First-principles data

Within r2SCAN+rVV10, AsS5Br (space group P1) is found to have a magnetic moment of 0.00 μB/atom.